{"formula": "cubic ordered Hf₀.₅Ti₀.₅Rh", "sg": "Fm3̄m, No. 225", "xc": "r²SCAN", "energy of formation [eV/atom]": -0.80}
{"formula": "tetragonal RbBa₂Cr₂F₁₁ (rubidium barium chromium fluoride)", "sg": "I4/mmm, No. 139", "xc": "r²SCAN+U", "energy of formation [eV/atom]": -3.55}
{"formula": "cubic CdPuF₆ (cadmium plutonium fluoride)", "sg": "Fm3̄m, No. 225", "xc": "r²SCAN", "energy of formation [eV/atom]": -3.27}
{"formula": "triclinic C₁₆H₁₆N₄", "sg": "P1̄, No. 2", "xc": "r²SCAN+rVV10", "energy of formation [eV/atom]": 0.04}
{"formula": "rhombohedral intermetallic Hf₃Fe₈Al", "sg": "R3m, No. 160", "xc": "r²SCAN", "energy of formation [eV/atom]": -0.23}
{"formula": "orthorhombic intermetallic Zr₂NiAu", "sg": "Amm2, No. 38", "xc": "r²SCAN", "energy of formation [eV/atom]": -0.46}
{"formula": "Ba6N3I2Cl", "sg": "P-3m1", "xc": "r²SCAN+rVV10", "energy of formation [eV/atom]": -1.43}
{"formula": "orthorhombic intermetallic Sr₂PdAg₃", "sg": "Pmm2, No. 25", "xc": "r²SCAN", "energy of formation [eV/atom]": -0.35}
{"formula": "tetragonal intermetallic Li₄NiHgSn₂", "sg": "P4̄m2, No. 115", "xc": "r²SCAN", "energy of formation [eV/atom]": -0.36}
{"formula": "trigonal Zr₁₀BSb₆", "sg": "P3̄1m, No. 162", "xc": "r²SCAN", "energy of formation [eV/atom]": -0.86}
{"formula": "orthorhombic intermetallic ScMgZn₂", "sg": "Cmcm, No. 63", "xc": "r²SCAN", "energy of formation [eV/atom]": -0.28}
{"formula": "NaMn(SCN)3·3H2O", "sg": "P-3", "xc": "r²SCAN+rVV10", "energy of formation [eV/atom]": -0.61}
{"formula": "orthorhombic intermetallic Y₂Cu₃Au", "sg": "Fmmm, No. 69", "xc": "r²SCAN", "energy of formation [eV/atom]": -0.42}
{"formula": "monoclinic Ga₂Se₂S", "sg": "Cc, No. 9", "xc": "r²SCAN", "energy of formation [eV/atom]": -0.73}
{"formula": "monoclinic Ag₂SbTe₂", "sg": "Pm, No. 6", "xc": "r²SCAN+rVV10", "energy of formation [eV/atom]": 0.04}
{"formula": "Ag2BiSbSe4", "sg": "I-4m2", "xc": "r²SCAN", "energy of formation [eV/atom]": -0.23}
{"formula": "triclinic CaAsP₂", "sg": "P1̄, No. 2", "xc": "r²SCAN", "energy of formation [eV/atom]": -0.72}
{"formula": "tetragonal ordered Ba₀.₅Sr₀.₅Au", "sg": "P4/mmm, No. 123", "xc": "r²SCAN", "energy of formation [eV/atom]": -0.76}
{"formula": "AgAuZn", "sg": "Imm2", "xc": "r²SCAN", "energy of formation [eV/atom]": -0.12}
{"formula": "tetragonal intermetallic Sc₃HfCu₂", "sg": "P4/mmm, No. 123", "xc": "r²SCAN", "energy of formation [eV/atom]": -0.15}
{"formula": "Rb2SrCdBi2", "sg": "Pmc21", "xc": "r²SCAN+rVV10", "energy of formation [eV/atom]": -0.67}
{"formula": "orthorhombic Mg₈Pt₂Si (magnesium platinum silicide)", "sg": "Immm, No. 71", "xc": "r²SCAN", "energy of formation [eV/atom]": -0.44}
{"formula": "orthorhombic AgBF₄", "sg": "Cmcm, No. 63", "xc": "r²SCAN", "energy of formation [eV/atom]": -2.51}
{"formula": "triclinic MgCoSn₂V₃(PO₄)₆", "sg": "P1, No. 1", "xc": "r²SCAN+U", "energy of formation [eV/atom]": -2.39}